Crystal	Space group	System	Theory	Remark	Result
Sb at the coincidence-site interface joining Mo(001) to TiN(001)	-	one solute atom per 0.79 nm², matched at 8:9 surface cells, rotated by 45°, TiN strained by -0.7% and -0.7%	PBEsol	the same calculation in r2SCAN missed its lab check; an idealized interface, with no sites tried inside the TiN	Δ(2γ_int) per solute atom in the Rice-Wang model, solute on the TiN fracture surface (negative = embrittling) 1.16 eV
vapor-phase conversion of IrCl3 into Ir(C2H5)Cl3I via CH3CH2I oxidative addition	-	-	ωB97X-D3(BJ)	the path may end in a higher isomer of the product	charge on the iridium centre in the product by Hirshfeld partitioning 0.28 e
the gas-phase ligand exchange PtF6 + TiCl4 → PtClF5 + TiCl3F	-	-	ωB97X-D3(BJ)	-	length of the newly formed Pt–Cl bond in the first product 2.23 Å; Pt–Cl Mayer bond order in the first product (new bond) 0.96; Hirshfeld charge of Pt in the first product 0.91 e; interatomic distance R(Ti-F) of the newly created bond in the second product 1.73 Å; MBO of the newly formed Ti–F bond in product 2 1.03; net charge on Ti in the second product from Hirshfeld population analysis 0.52 e
a-In–Ga–Zn–O with cation ratio In:Ga:Zn = 1:2:1	-	O atom (bonded to 2 In and 2 Ga; 2.73 Å from the defect) at an O vacancy holding one H (charge +1; as H on metal; the missing O was bonded to 1 In and 2 Ga; nearest metals Ga at 1.6 Å, Ga at 2.8 Å, In at 2.8 Å, In at 2.9 Å and Zn at 3.2 Å)	HSE06 on r²SCAN geometries	such values missed their lab check; a learned potential made the glass	¹⁷O quadrupolar coupling constant C_Q 3.62 MHz
ordered Hf$_{0.5}$Zr$_{0.5}$O$_2$	Pc	point defect Sb$_\text{Hf}$, polar orthorhombic phase, Hf and Zr in alternate (001) planes, charge 0, spin 1/2, about C1 symmetry, nucleus: O with 2 Zr at 2.16 to 2.27 Å, 1 Sb at 2.17 Å and 1 Hf at 2.25 Å, 2.17 Å from the atom with the most spin	HSE06	this charge is never the stable one	¹⁷O isotropic hyperfine coupling constant -79.5 MHz; uniaxial hyperfine constant b of the oxygen-17 nucleus (A∥ = a + 2b) -18.6 MHz; eQV_zz/h at the ¹⁷O nucleus -2.48 MHz; η$_Q$ 0.60; net spin within the atom's Voronoi cell 0.117 electrons; spin-up minus spin-down s occupation in the atom's PAW sphere 0.009 electrons
gaseous AlCl2(NMe2)	-	name: dichloro(dimethylamido)aluminium	G0W0@ωB97X-D3(BJ)//ωB97X-D3(BJ)	not checked against measurements	electron binding energy of occupied level 2, numbered downward from the highest with degenerate levels taken together 11.9 eV; electron binding energy of occupied level 3, numbered downward from the highest with degenerate levels taken together 12.2 eV; electron binding energy of occupied level 4, numbered downward from the highest with degenerate levels taken together 12.3 eV; electron binding energy of occupied level 5, numbered downward from the highest with degenerate levels taken together 12.6 eV; electron binding energy of occupied level 6, numbered downward from the highest with degenerate levels taken together 12.7 eV; electron binding energy of occupied level 7, numbered downward from the highest with degenerate levels taken together 13.4 eV
WOF$_4$ on Si-terminated tetragonal WSi$_2$(112) with 4.8 CH$_3$ nm⁻² preadsorbed	-	1.24 nm² cell	optB88-vdW//rev-vdW-DF2	the same calculation in rev-vdW-DF2 missed its lab check on clean surfaces; it binds differently on the clean surface	change in E$_{ads}$ with respect to the pristine surface (positive = less strongly bound) 0.19 eV
substitutional Sb on the Zr site in amorphous Cu$_{50}$Zr$_{50}$	-	mean over sites	r²SCAN	not checked against measurements; a learned potential made the glass; only 1 site gave a value; sites were chosen for an easy hop of the host's atom	impurity–vacancy binding energy with a neighboring V_Zr (positive values mean attraction) 0.17 eV; ΔE‡ for the hop into a neighboring Zr vacancy 0.47 eV
NiSi (nickel silicide)	Pnma	aluminum–carbon pair, where aluminum replaces silicon and carbon is displaced from the center of a vacant nickel site,, MnP type structure, 96-site supercell, 4.11 Å apart, on lattice sites 4.09 Å apart, sharing 1 host neighbour, C beside 4 Si and 1 Ni	RPBE on rescaled r²SCAN geometries	not checked against measurements; may include binding to the vacancy beside C; the interaction reaches far, so further shells and periodic images may matter	E$_{bind}$ (> 0 attractive, < 0 repulsive) 0.077 eV
the gas-phase dissociative electron attachment e⁻ + VH(NHMe)3 → V(NHMe)3 + H⁻	-	-	ωB97M-V//ωB97X-D3(BJ)	not checked against measurements	0 K thermochemical threshold energy 1.61 eV
GaN (gallium nitride)	P6$_3$mc	manganese on the gallium sublattice at a threading edge dislocation with b = 1/3⟨11-20⟩, Burgers vector 1/3⟨11-20⟩, line along [0001], glide plane (1-100), core structure: 8 ring, one defect per 10.4 Å of line	r²SCAN	not checked against measurements	charge transition level ε(+1/-1) at the dislocation core, relative to the bulk VBM 1.35 eV; +2/+1 charge-state transition energy in the bulk crystal, away from the dislocation, referenced to the bulk valence band edge 0.42 eV; +1/0 charge-state transition energy in the bulk crystal, away from the dislocation, referenced to the bulk valence band edge 0.80 eV; 0/-1 charge-state transition energy in the bulk crystal, away from the dislocation, referenced to the bulk valence band edge 1.42 eV
entrance-channel complex of the gas-phase RhCl3 + SiH2Cl2 → Rh(SiHCl2)Cl2 + HCl silylation	-	multiplicity: singlet	PBE0-D3(BJ)//ωB97X-D3(BJ)	not checked against measurements; a ground state's spin is unsure	enthalpy relative to the separated reactants at 298 K -72.8 kJ mol⁻¹